[DFT (PBE)] silver orthoborate (Ag3BO3) (space group R-3c), -0.75% biaxial strain in the (0001) plane: electron effective mass m* = 0.59 m0
[GFN1-xTB (tight binding)] h-boron nitride (space group P6_3/mmc), -4.5% biaxial strain in the (0001) plane, other dimensions held: electron effective mass m* = 0.67 m0
[DFT (PBE)] vacancy-ordered double perovskite cesium hexachloroplumbate(IV) (space group Fm-3m): electron effective mass m* = 0.65 m0
[DFT (PBE)] B-Nb2O5 (space group C2/c): electron effective mass m* = 1.18 m0 [lab value: Nb2O5 (α): electron mass = 4 m_e (oxygen-deficient, n-type, Seebeck effect)]
[LDA+U] ordered Ge0.75Si0.25O2 (space group C2/m): electron effective mass m* = 0.30 m0
[PBE+rVV10L] Cd2WGeO6 (space group R3) (remark: doubtful): electron effective mass m* = 0.91 m0
[DFT (LDA)] ordered GaP0.5As0.5 (space group Cmm2), -1% uniaxial strain along [100]: electron effective mass m* = 0.06 m0
[DFT (r2SCAN)] PbZn4S5 (space group I-4m2): electron effective mass m* = 0.80 m0
[DFT (r2SCAN)] zinc-blende aluminum phosphide (space group F-43m), +0.8% biaxial strain in the (001) plane: electron effective mass m* = 0.33 m0
[DFT (PBE)] KLaSn2O6 (space group P4/mmm), +1% biaxial strain in the (001) plane: electron effective mass m* = 0.18 m0
[DFT (LDA)] arsenic triiodide (AsI3) (space group R-3), +1% uniaxial strain along [1-100]: electron effective mass m* = 0.69 m0
[GFN1-xTB (tight binding)] titanium dioxide (TiO2) (space group P3_121): electron effective mass m* = 2.01 m0 [lab value: TiO2 (anatase, I41/amd): electron mass = 1 m_e (approximate)]
[BLYP] CsAuAgCl3 (space group Ama2), +3.6% biaxial strain in the (001) plane: electron effective mass m* = 0.87 m0
[DFT (r2SCAN)] cuprite (cuprous oxide), +2.4% biaxial strain in the (110) plane, other dimensions held: electron effective mass m* = 0.91 m0 [lab value: unstrained Cu2O (Pn-3m): electron mass = 1 m_e]
[DFT (PBE)] Ba2SrHf3O9 (space group P4/mmm): electron effective mass m* = 0.48 m0
[LAK] Pb6SeTe5 (space group P-3m1), -1% uniaxial strain along [11-20]: electron effective mass m* = 0.16 m0